DFT results

AuOH (Fddd, orthorhombic); r²SCAN+rVV10; mean atomic volume: 11.0 A^3/atom
CdHgSeTe (R3m), +2% biaxial strain in the (0001) plane; PET-MAD-S 1.6 (machine-learned potential); lowest ω_opt(Γ) (< 0 if imaginary): 25.53 cm-1